DFT results

optB88-vdW gives Al2LiRh (space group Fm-3m, #225) a density of electronic states g(E) within roughly 0.2 eV on either side of the Fermi level of 0.374 states/eV per atom and a mean Fermi speed of 8.170 10⁵ m/s. PBEsol gives GaPt (space group P213, #198) a density of electronic states g(E) within roughly 0.2 eV on either side of the Fermi level of 0.224 states/eV per atom. PBE gives B2IrMnP2 (space group P1, #1) (at 6 GPa) (remark: doubtful: the cells may differ in a second way, such as a distortion that only some of them made, so their differences needn't come from the stated change) a density of electronic states g(E) within roughly 0.2 eV on either side of the Fermi level of 0.161 states/eV per atom. LAK gives CaCdPb (space group P-62m) (+2% uniaxial strain along [1-100], other dimensions held) a density of electronic states g(E) within roughly 0.2 eV on either side of the Fermi level of 0.147 states/eV per atom. PBE gives Ge3Si2Sn (space group P3m1, #156) (at 3 GPa) a density of electronic states g(E) within roughly 0.2 eV on either side of the Fermi level of 0.052 states/eV per atom. SCAN gives ordered Pd2Ge0.5Si0.5 (space group P-6m2, #187) (at 6 GPa) a density of electronic states g(E) within roughly 0.2 eV on either side of the Fermi level of 0.446 states/eV per atom. PBEsol gives InPtZn (space group Imma, #74) (+2.4% axial strain in the [001] direction) a density of electronic states g(E) within roughly 0.2 eV on either side of the Fermi level of 0.322 states/eV per atom, a strain energy of 2.304 meV atom⁻¹ and a stress along the uniaxial loading direction (positive for tension) of 1.851 GPa. r²SCAN predicts that CN4Zr5 (space group R-3m, #166) has a density of electronic states g(E) within roughly 0.2 eV on either side of the Fermi level of 0.313 states/eV per atom. r²SCAN predicts that AgAuPbPd (space group R-3m, #166) (at 5 GPa) has a density of electronic states g(E) within roughly 0.2 eV on either side of the Fermi level of 0.297 states/eV per atom. r²SCAN gives Ge2TaTi (space group Pmm2, #25) a density of electronic states g(E) within roughly 0.2 eV on either side of the Fermi level of 0.422 states/eV per atom and a mean Fermi speed of 6.443 10⁵ m/s. LDA predicts that Al4PtRh (space group P4/mmm, #123) (uniaxial strain ∥ [100]: +4.5%, transverse dimensions constant) has a density of electronic states g(E) within roughly 0.2 eV on either side of the Fermi level of 0.432 states/eV per atom. PBEsol predicts that AlCu2Se2 (space group I4/mmm, #139) (in the Cu2TlSe2 lattice) has a density of electronic states g(E) within roughly 0.2 eV on either side of the Fermi level of 0.508 states/eV per atom, an intraband plasma frequency ωp (isotropic average) of 3.575 eV, an ωp (basal plane) of 3.782 eV, a c-axis Drude plasma frequency of 3.119 eV, a directionally averaged resistivity–mean free path product of 17.89 10⁻¹⁶ Ω m² and an in-plane ρ0 × λ (⊥ c) of 15.69 10⁻¹⁶ Ω m². LAK gives Cr2AlNbS6 (space group R3) a density of electronic states g(E) within roughly 0.2 eV on either side of the Fermi level of 0.255 states/eV per atom, a spin polarization around the Fermi energy of -99.95 % and a highest spin magnetic moment among all atomic sites of 2.802 μ_B. PW91 predicts that C5Mo2TaW2 (space group P3m1, #156) (at 3 GPa) has a density of electronic states g(E) within roughly 0.2 eV on either side of the Fermi level of 0.284 states/eV per atom. MS2 predicts that Ag2Al5Co (space group P-3m1, #164) (uniaxial strain ∥ [0001]: +1.6%, transverse dimensions constant) has a density of electronic states g(E) within roughly 0.2 eV on either side of the Fermi level of 0.380 states/eV per atom, a spin polarization around the Fermi energy of -16.49 % and a highest spin magnetic moment among all atomic sites of 1.142 μ_B. PBEsol gives β-tin Si (space group I41/amd) (+2% biaxial strain in the (001) plane, other dimensions held) a density of electronic states g(E) within roughly 0.2 eV on either side of the Fermi level of 0.369 states/eV per atom, a mean Fermi speed of 12.49 10⁵ m/s, a strain energy of 9.372 meV atom⁻¹ and an avg. in-plane stress (+ = tension) of 4.937 GPa. PBE predicts that AsB3InN3 (space group P3m1, #156) has a density of electronic states g(E) within roughly 0.2 eV on either side of the Fermi level of 0.150 states/eV per atom. PBE gives MoB (space group Cmcm) (on the lattice of NiB) a density of electronic states g(E) within roughly 0.2 eV on either side of the Fermi level of 0.342 states/eV per atom, a mean Fermi speed of 7.327 10⁵ m/s, an intraband plasma frequency ωp (isotropic average) of 8.366 eV and a directionally averaged resistivity–mean free path product of 5.823 10⁻¹⁶ Ω m². rev-vdW-DF2 gives GeMoSi5W2 (space group Cm, #8) a density of electronic states g(E) within roughly 0.2 eV on either side of the Fermi level of 0.097 states/eV per atom. rSCAN predicts that vanadium mononitride (VN) (space group P63/mmc, #194) ((0001) in-plane biaxial strain of -3%, no out-of-plane cell relaxation) has a density of electronic states g(E) within roughly 0.2 eV on either side of the Fermi level of 0.358 states/eV per atom and a mean Fermi speed of 3.108 10⁵ m/s. PBEsol gives LiAg2As (space group Fm-3m) a density of electronic states g(E) within roughly 0.2 eV on either side of the Fermi level of 0.144 states/eV per atom. PBEsol predicts that Au3Zn (space group Pm-3m, #221) has a density of electronic states g(E) within roughly 0.2 eV on either side of the Fermi level of 0.320 states/eV per atom, a mean Fermi speed of 9.726 10⁵ m/s, a polycrystalline shear modulus in the Voigt-Reuss-Hill approximation of 22.03 GPa, an isotropic Young's modulus in the Voigt–Reuss–Hill (VRH) scheme of 63.19 GPa, a C11 of 176.7 GPa and a C12 of 150.2 GPa. PBEsol gives Ta2Zr (space group I4/mmm, #139) (+3% axial strain in the [001] direction) a density of electronic states g(E) within roughly 0.2 eV on either side of the Fermi level of 1.296 states/eV per atom, a strain energy of 6.860 meV atom⁻¹ and a stress along the uniaxial loading direction (positive for tension) of 3.712 GPa. PBE predicts that Ag2CdLi (space group Fm-3m, #225) (in the MgAg2Cd lattice) has a density of electronic states g(E) within roughly 0.2 eV on either side of the Fermi level of 0.304 states/eV per atom and a mean Fermi speed of 11.77 10⁵ m/s.